DFT results

| crystal | space group | theory | formation energy per atom [eV/atom] |
|---|---|---|---|
| Co4RhPd | F-43m, cubic | DFT-r2SCAN | 0.0 |
| KHgCrCl6 | P-31c, trigonal | r2SCAN+U+rVV10 | -1.4 |
| Pd6Cu2Zn | Fmmm, orthorhombic | DFT-r2SCAN | -0.2 |
| Na2CaRuCl8 | P2/m, monoclinic | r2SCAN+rVV10 | -1.7 |
| BaAu3Ga | I4mm, tetragonal | DFT-r2SCAN | -0.6 |
| C36H34N2NiO6 | P-1 | r2SCAN+rVV10 | -0.2 |
| Y2ScNi2 | C2/m, monoclinic | DFT-r2SCAN | -0.3 |
| ErCo4B | P6/mmm, hexagonal | DFT-r2SCAN | -0.3 |
| Y4Pt | I4/m, tetragonal | DFT-r2SCAN | -0.5 |
| K4AcNp3O12 | C2/m, monoclinic | r2SCAN+U | -2.9 |
| CuWO4 | P-1, triclinic | DFT-r2SCAN | -1.8 |
| Ta4ZnSiC2 | P-6m2, hexagonal | DFT-r2SCAN | -0.5 |
| Y5Bi4Sb | Immm, orthorhombic | r2SCAN+rVV10 | -1.2 |
| Y3Mg2 | R-3c | DFT-r2SCAN | 0.0 |
| Sr2Ca4Bi3O2 | I4/mmm | r2SCAN+rVV10 | -1.8 |
| C17H11ClO2 | P21, monoclinic | r2SCAN+rVV10 | -0.1 |
| C10H10K2O8S2 | P21/c | r2SCAN+rVV10 | -0.7 |
| Cs2AgPu3O12 | R-3m | DFT-r2SCAN | -2.2 |
| Mn2OF3 | Cmcm | r2SCAN+U | -2.6 |
| Ba3Zn5Sc2O11 | F-43m, cubic | DFT-r2SCAN | -2.5 |
| Pd4Pt5Sn4 | I4/m, tetragonal | DFT-r2SCAN | -0.4 |
| Ba2BiZrO6 | P-1, triclinic | DFT-r2SCAN | -2.7 |
| YMg11In | C2/m, monoclinic | DFT-r2SCAN | -0.1 |
| V5Ga2Ge | I4/mcm | DFT-r2SCAN | -0.3 |
| Ag2(NH3)4SO4 | P-421c, tetragonal | r2SCAN+rVV10 | -0.6 |
| C6H18N2O6P2 | P21/c, monoclinic | r2SCAN+rVV10 | -0.7 |
| CaNi2Al5 | Immm | DFT-r2SCAN | -0.5 |
| C18H48Ge5 | R3, rhombohedral | r2SCAN+rVV10 | -0.1 |
| BaNiPdO4 | Imma, orthorhombic | r2SCAN+U | -1.4 |
| SrCa3Rh | P-1 | DFT-r2SCAN | -0.2 |
| LuMnInSe3 | Cmcm, orthorhombic | r2SCAN+rVV10 | -1.2 |
| Cs2KNbTe4 | I-42m, tetragonal | r2SCAN+rVV10 | -1.0 |